Computed values

We ran PBEsol + Boltzmann transport with a constant relaxation time on LaPt (Cmcm) (r2SCAN structure, axes a < c < b) (remark: the same calculation in r2SCAN missed its lab check on Hall coefficients for a constant mean free path) and found that its low-field Hall coefficient R_0 for H ∥ a at T = 295 K is -0.703 ×10⁻¹⁰ m³/C, its 295 K ordinary Hall coeff. (low field, B along b, − for electrons, + for holes) is -0.931 ×10⁻¹⁰ m³/C, its ordinary weak-field Hall coefficient at 295 K with the field along the c axis (negative for electron-like carriers) is -0.395 ×10⁻¹⁰ m³/C and its orientationally averaged weak-field ordinary Hall coefficient at 295 K is -0.676 ×10⁻¹⁰ m³/C.
When Pd5CdAs (P4/mmm) (structure optimized with r2SCAN) is calculated with r2SCAN + Boltzmann transport with a constant relaxation time (remark: this method missed its lab check on Hall coefficients for a constant mean free path; a component's sign depends on the scattering that is assumed), the low-field Hall coefficient R_0 for H ∥ a at T = 295 K is 1.44 ×10⁻¹⁰ m³/C, the ordinary weak-field Hall coefficient at 295 K with the field along the c axis (negative for electron-like carriers) is -1.31 ×10⁻¹⁰ m³/C and the orientationally averaged weak-field ordinary Hall coefficient at 295 K is 0.522 ×10⁻¹⁰ m³/C.
We ran r2SCAN + SOC + Boltzmann transport with a constant mean free path on NbAu2 (P6/mmm) (structure optimized with r2SCAN) (remark: the same calculation in r2SCAN missed its lab check; the lattice has imaginary phonons at 295 K in one or more functionals; a component's sign depends on the scattering that is assumed; so anisotropic that a polycrystal's value can lie far from the mean) and found that its low-field Hall coefficient R_0 for H ∥ a at T = 295 K is -0.594 ×10⁻¹⁰ m³/C, its ordinary weak-field Hall coefficient at 295 K with the field along the c axis (negative for electron-like carriers) is 10.5 ×10⁻¹⁰ m³/C and its orientationally averaged weak-field ordinary Hall coefficient at 295 K is 3.10 ×10⁻¹⁰ m³/C.
We ran LAK + Boltzmann transport with a constant relaxation time on Sc4Ir7Si6 (Im-3m) (structure optimized with r2SCAN) (remark: the same calculation in r2SCAN missed its lab check on Hall coefficients for a constant mean free path; the mean Hall coefficient's sign depends on the scattering that is assumed) and found that its ordinary R_H (295 K, B → 0) is -1.78 ×10⁻¹⁰ m³/C.
When TaRhGe (Pnma) (r2SCAN-relaxed structure, b < a < c) is calculated with PBEsol + Boltzmann transport with a constant relaxation time (remark: the same calculation in r2SCAN missed its lab check on Hall coefficients for a constant mean free path; the mean Hall coefficient's sign depends on the scattering that is assumed), the low-field Hall coefficient R_0 for H ∥ a at T = 295 K is -6.53 ×10⁻¹⁰ m³/C, the 295 K ordinary Hall coeff. (low field, B along b, − for electrons, + for holes) is 0.075 ×10⁻¹⁰ m³/C, the ordinary weak-field Hall coefficient at 295 K with the field along the c axis (negative for electron-like carriers) is -32.1 ×10⁻¹⁰ m³/C and the orientationally averaged weak-field ordinary Hall coefficient at 295 K is -12.9 ×10⁻¹⁰ m³/C.
When B2 PdAl (structure optimized with r2SCAN) is calculated with r2SCAN + SOC + Boltzmann transport with a constant mean free path (remark: the same calculation in r2SCAN missed its lab check), the ordinary R_H (295 K, B → 0) is 0.649 ×10⁻¹⁰ m³/C.
We ran LAK + Boltzmann transport with a constant relaxation time on Ru9Zn7Sb8 (Fm-3m) (structure optimized with r2SCAN) (remark: the same calculation in r2SCAN missed its lab check on Hall coefficients for a constant mean free path; the mean Hall coefficient's sign depends on the scattering that is assumed) and found that its ordinary R_H (295 K, B → 0) is -1.80 ×10⁻¹⁰ m³/C.
When Li2AuSn2 (I41/amd) (r2SCAN structure) is calculated with HSE06 + Boltzmann transport with a constant relaxation time (remark: the same calculation in r2SCAN missed its lab check on Hall coefficients for a constant mean free path), the low-field Hall coefficient R_0 for H ∥ a at T = 295 K is 3.46 ×10⁻¹⁰ m³/C, the ordinary weak-field Hall coefficient at 295 K with the field along the c axis (negative for electron-like carriers) is 2.31 ×10⁻¹⁰ m³/C and the orientationally averaged weak-field ordinary Hall coefficient at 295 K is 3.07 ×10⁻¹⁰ m³/C.
We ran RPBE + Boltzmann transport with electron-phonon scattering on half-Heusler MgNiSb (remark: the same calculation in r2SCAN missed its lab check on Hall coefficients for a constant mean free path) and found that its ordinary R_H (295 K, B → 0) is 1.84 ×10⁻¹⁰ m³/C and its Hall mobility limited by electron-phonon scattering at T = 295 K is 19 cm²/(V s).
When Li2ZnGe (P63/mmc) (r2SCAN structure) is calculated with HSE06 + Boltzmann transport with a constant mean free path (remark: the same calculation in r2SCAN missed its lab check; so anisotropic that a polycrystal's value can lie far from the mean), the low-field Hall coefficient R_0 for H ∥ a at T = 295 K is -27.4 ×10⁻¹⁰ m³/C, the ordinary weak-field Hall coefficient at 295 K with the field along the c axis (negative for electron-like carriers) is 35.7 ×10⁻¹⁰ m³/C and the orientationally averaged weak-field ordinary Hall coefficient at 295 K is -6.33 ×10⁻¹⁰ m³/C.
When Nb2GaC MAX phase (P63/mmc) (r2SCAN structure) is calculated with LAK + Boltzmann transport with a constant relaxation time (remark: the same calculation in r2SCAN missed its lab check on Hall coefficients for a constant mean free path; a component's sign depends on the scattering that is assumed; so anisotropic that a polycrystal's value can lie far from the mean), the low-field Hall coefficient R_0 for H ∥ a at T = 295 K is -3.84 ×10⁻¹⁰ m³/C, the ordinary weak-field Hall coefficient at 295 K with the field along the c axis (negative for electron-like carriers) is -0.070 ×10⁻¹⁰ m³/C and the orientationally averaged weak-field ordinary Hall coefficient at 295 K is -2.59 ×10⁻¹⁰ m³/C.
We ran HSE06 + Boltzmann transport with a constant mean free path on Ca2MgPt2 (Immm) (relaxed using the r2SCAN functional, a the shortest axis and c the longest) (remark: the same calculation in r2SCAN missed its lab check; a component's sign depends on the scattering that is assumed) and found that its low-field Hall coefficient R_0 for H ∥ a at T = 295 K is -0.575 ×10⁻¹⁰ m³/C, its 295 K ordinary Hall coeff. (low field, B along b, − for electrons, + for holes) is -1.75 ×10⁻¹⁰ m³/C, its ordinary weak-field Hall coefficient at 295 K with the field along the c axis (negative for electron-like carriers) is -0.777 ×10⁻¹⁰ m³/C and its orientationally averaged weak-field ordinary Hall coefficient at 295 K is -1.03 ×10⁻¹⁰ m³/C.
We ran PBEsol + Boltzmann transport with a constant relaxation time on CaAu2Ge2 (I4/mmm) (structure optimized with r2SCAN) (remark: the same calculation in r2SCAN missed its lab check on Hall coefficients for a constant mean free path) and found that its low-field Hall coefficient R_0 for H ∥ a at T = 295 K is 1.72 ×10⁻¹⁰ m³/C, its ordinary weak-field Hall coefficient at 295 K with the field along the c axis (negative for electron-like carriers) is -0.509 ×10⁻¹⁰ m³/C and its orientationally averaged weak-field ordinary Hall coefficient at 295 K is 0.976 ×10⁻¹⁰ m³/C.
We ran HSE06 + Boltzmann transport with a constant relaxation time on LaRuSi3 (I4mm) (structure optimized with r2SCAN) (remark: the same calculation in r2SCAN missed its lab check on Hall coefficients for a constant mean free path) and found that its low-field Hall coefficient R_0 for H ∥ a at T = 295 K is 0.852 ×10⁻¹⁰ m³/C, its ordinary weak-field Hall coefficient at 295 K with the field along the c axis (negative for electron-like carriers) is 1.82 ×10⁻¹⁰ m³/C and its orientationally averaged weak-field ordinary Hall coefficient at 295 K is 1.18 ×10⁻¹⁰ m³/C.
When Pt5Al3 (Pbam) (r2SCAN-relaxed structure, c < a < b) is calculated with HSE06 + Boltzmann transport with a constant relaxation time (remark: the same calculation in r2SCAN missed its lab check on Hall coefficients for a constant mean free path), the low-field Hall coefficient R_0 for H ∥ a at T = 295 K is -6.86 ×10⁻¹⁰ m³/C, the 295 K ordinary Hall coeff. (low field, B along b, − for electrons, + for holes) is -2.18 ×10⁻¹⁰ m³/C, the ordinary weak-field Hall coefficient at 295 K with the field along the c axis (negative for electron-like carriers) is -2.45 ×10⁻¹⁰ m³/C and the orientationally averaged weak-field ordinary Hall coefficient at 295 K is -3.83 ×10⁻¹⁰ m³/C.
We ran PBEsol + Boltzmann transport with a constant mean free path on C36 Laves phase TiCr2 (structure optimized with r2SCAN) (remark: the same calculation in r2SCAN missed its lab check; the mean Hall coefficient's sign depends on the scattering that is assumed) and found that its low-field Hall coefficient R_0 for H ∥ a at T = 295 K is -1.96 ×10⁻¹⁰ m³/C, its ordinary weak-field Hall coefficient at 295 K with the field along the c axis (negative for electron-like carriers) is 4.37 ×10⁻¹⁰ m³/C and its orientationally averaged weak-field ordinary Hall coefficient at 295 K is 0.153 ×10⁻¹⁰ m³/C.
When CaNiGeH (P4/nmm) (r2SCAN structure) is calculated with HSE06 + Boltzmann transport with a constant mean free path (remark: the same calculation in r2SCAN missed its lab check; so anisotropic that a polycrystal's value can lie far from the mean), the low-field Hall coefficient R_0 for H ∥ a at T = 295 K is 5.84 ×10⁻¹⁰ m³/C, the ordinary weak-field Hall coefficient at 295 K with the field along the c axis (negative for electron-like carriers) is -0.835 ×10⁻¹⁰ m³/C and the orientationally averaged weak-field ordinary Hall coefficient at 295 K is 3.62 ×10⁻¹⁰ m³/C.
We ran r2SCAN + SOC + Boltzmann transport with a constant relaxation time on SrCu4As2 (R-3m) (structure optimized with r2SCAN) (remark: the same calculation in r2SCAN missed its lab check on Hall coefficients for a constant mean free path) and found that its low-field Hall coefficient R_0 for H ∥ a at T = 295 K is -9.16 ×10⁻¹⁰ m³/C, its ordinary weak-field Hall coefficient at 295 K with the field along the c axis (negative for electron-like carriers) is 12.6 ×10⁻¹⁰ m³/C and its orientationally averaged weak-field ordinary Hall coefficient at 295 K is -1.90 ×10⁻¹⁰ m³/C.
When RbAgF3 (I4/mcm) (structure optimized with r2SCAN) is calculated with PBEsol + Boltzmann transport with a constant mean free path (remark: the same calculation in r2SCAN missed its lab check; the mean Hall coefficient's sign depends on the scattering that is assumed), the low-field Hall coefficient R_0 for H ∥ a at T = 295 K is -5.92 ×10⁻¹⁰ m³/C, the ordinary weak-field Hall coefficient at 295 K with the field along the c axis (negative for electron-like carriers) is 3.04 ×10⁻¹⁰ m³/C and the orientationally averaged weak-field ordinary Hall coefficient at 295 K is -2.93 ×10⁻¹⁰ m³/C.
We ran PBEsol + Boltzmann transport with a constant mean free path on La2Cu2In (P4/mbm) (structure optimized with r2SCAN) (remark: the same calculation in r2SCAN missed its lab check; the mean Hall coefficient's sign depends on the scattering that is assumed) and found that its low-field Hall coefficient R_0 for H ∥ a at T = 295 K is 0.953 ×10⁻¹⁰ m³/C, its ordinary weak-field Hall coefficient at 295 K with the field along the c axis (negative for electron-like carriers) is 3.08 ×10⁻¹⁰ m³/C and its orientationally averaged weak-field ordinary Hall coefficient at 295 K is 1.66 ×10⁻¹⁰ m³/C.
We ran PBEsol + Boltzmann transport with a constant mean free path on Ni8Bi8SI (P4) (structure optimized with r2SCAN) (remark: the same calculation in r2SCAN missed its lab check; a component's sign depends on the scattering that is assumed; so anisotropic that a polycrystal's value can lie far from the mean) and found that its low-field Hall coefficient R_0 for H ∥ a at T = 295 K is -0.213 ×10⁻¹⁰ m³/C, its ordinary weak-field Hall coefficient at 295 K with the field along the c axis (negative for electron-like carriers) is -9.99 ×10⁻¹⁰ m³/C and its orientationally averaged weak-field ordinary Hall coefficient at 295 K is -3.47 ×10⁻¹⁰ m³/C.
We ran LAK + Boltzmann transport with a constant mean free path on delta′-NbN (structure optimized with r2SCAN) (remark: the same calculation in r2SCAN missed its lab check; a component's sign depends on the scattering that is assumed) and found that its low-field Hall coefficient R_0 for H ∥ a at T = 295 K is 6.34 ×10⁻¹⁰ m³/C, its ordinary weak-field Hall coefficient at 295 K with the field along the c axis (negative for electron-like carriers) is 4.87 ×10⁻¹⁰ m³/C and its orientationally averaged weak-field ordinary Hall coefficient at 295 K is 5.85 ×10⁻¹⁰ m³/C.
We ran r2SCAN + Boltzmann transport with a constant relaxation time on ZrW2 (Fd-3m) (structure optimized with r2SCAN) (remark: this method missed its lab check on Hall coefficients for a constant mean free path; the mean Hall coefficient's sign depends on the scattering that is assumed) and found that its ordinary R_H (295 K, B → 0) is 0.956 ×10⁻¹⁰ m³/C.
When SrMgPt (Pnma) (r2SCAN-relaxed structure, b < a < c) is calculated with r2SCAN + Boltzmann transport with a constant relaxation time (remark: this method missed its lab check on Hall coefficients for a constant mean free path; the mean Hall coefficient's sign depends on the scattering that is assumed), the low-field Hall coefficient R_0 for H ∥ a at T = 295 K is -0.490 ×10⁻¹⁰ m³/C, the 295 K ordinary Hall coeff. (low field, B along b, − for electrons, + for holes) is 4.86 ×10⁻¹⁰ m³/C, the ordinary weak-field Hall coefficient at 295 K with the field along the c axis (negative for electron-like carriers) is -0.602 ×10⁻¹⁰ m³/C and the orientationally averaged weak-field ordinary Hall coefficient at 295 K is 1.26 ×10⁻¹⁰ m³/C.
When Hf6PtAl2 (P-62m) (structure optimized with r2SCAN) is calculated with LAK + Boltzmann transport with a constant relaxation time (remark: the same calculation in r2SCAN missed its lab check on Hall coefficients for a constant mean free path; so anisotropic that a polycrystal's value can lie far from the mean), the low-field Hall coefficient R_0 for H ∥ a at T = 295 K is -3.04 ×10⁻¹⁰ m³/C, the ordinary weak-field Hall coefficient at 295 K with the field along the c axis (negative for electron-like carriers) is 14.7 ×10⁻¹⁰ m³/C and the orientationally averaged weak-field ordinary Hall coefficient at 295 K is 2.86 ×10⁻¹⁰ m³/C.
When Ru7B3 (P63mc) (structure optimized with r2SCAN) is calculated with r2SCAN + SOC + Boltzmann transport with a constant mean free path (remark: the same calculation in r2SCAN missed its lab check), the low-field Hall coefficient R_0 for H ∥ a at T = 295 K is 1.33 ×10⁻¹⁰ m³/C, the ordinary weak-field Hall coefficient at 295 K with the field along the c axis (negative for electron-like carriers) is 4.05 ×10⁻¹⁰ m³/C and the orientationally averaged weak-field ordinary Hall coefficient at 295 K is 2.24 ×10⁻¹⁰ m³/C.
When fluorite-type LaH2 (Fm-3m) (structure optimized with r2SCAN) is calculated with LAK + Boltzmann transport with a constant mean free path (remark: the same calculation in r2SCAN missed its lab check), the ordinary R_H (295 K, B → 0) is -0.128 ×10⁻¹⁰ m³/C.
We ran r2SCAN + Boltzmann transport with a constant relaxation time on Zr3O (R-3c) (structure optimized with r2SCAN) (remark: this method missed its lab check on Hall coefficients for a constant mean free path; a component's sign depends on the scattering that is assumed; so anisotropic that a polycrystal's value can lie far from the mean) and found that its low-field Hall coefficient R_0 for H ∥ a at T = 295 K is -10.6 ×10⁻¹⁰ m³/C, its ordinary weak-field Hall coefficient at 295 K with the field along the c axis (negative for electron-like carriers) is -7.41 ×10⁻¹⁰ m³/C and its orientationally averaged weak-field ordinary Hall coefficient at 295 K is -9.54 ×10⁻¹⁰ m³/C.
We ran r2SCAN + SOC + Boltzmann transport with a constant mean free path on HfOsP (P-62m) (structure optimized with r2SCAN) (remark: the same calculation in r2SCAN missed its lab check; a component's sign depends on the scattering that is assumed; so anisotropic that a polycrystal's value can lie far from the mean) and found that its low-field Hall coefficient R_0 for H ∥ a at T = 295 K is -0.789 ×10⁻¹⁰ m³/C, its ordinary weak-field Hall coefficient at 295 K with the field along the c axis (negative for electron-like carriers) is 11.1 ×10⁻¹⁰ m³/C and its orientationally averaged weak-field ordinary Hall coefficient at 295 K is 3.17 ×10⁻¹⁰ m³/C.
We ran HSE06 + Boltzmann transport with a constant relaxation time on BaNi2P2 (I4/mmm) (r2SCAN structure) (remark: the same calculation in r2SCAN missed its lab check on Hall coefficients for a constant mean free path; a component's sign depends on the scattering that is assumed; so anisotropic that a polycrystal's value can lie far from the mean) and found that its low-field Hall coefficient R_0 for H ∥ a at T = 295 K is -0.686 ×10⁻¹⁰ m³/C, its ordinary weak-field Hall coefficient at 295 K with the field along the c axis (negative for electron-like carriers) is -0.361 ×10⁻¹⁰ m³/C and its orientationally averaged weak-field ordinary Hall coefficient at 295 K is -0.578 ×10⁻¹⁰ m³/C.
We ran HSE06 + Boltzmann transport with a constant mean free path on LiPt7 (Fm-3m) (structure optimized with r2SCAN) (remark: the same calculation in r2SCAN missed its lab check; the mean Hall coefficient's sign depends on the scattering that is assumed) and found that its ordinary R_H (295 K, B → 0) is 0.197 ×10⁻¹⁰ m³/C.
We ran r2SCAN + SOC + Boltzmann transport with a constant mean free path on CaCu5-type SrCu5 (P6/mmm) (structure optimized with r2SCAN) (remark: the same calculation in r2SCAN missed its lab check; a component's sign depends on the scattering that is assumed) and found that its low-field Hall coefficient R_0 for H ∥ a at T = 295 K is -0.418 ×10⁻¹⁰ m³/C, its ordinary weak-field Hall coefficient at 295 K with the field along the c axis (negative for electron-like carriers) is -2.79 ×10⁻¹⁰ m³/C and its orientationally averaged weak-field ordinary Hall coefficient at 295 K is -1.21 ×10⁻¹⁰ m³/C.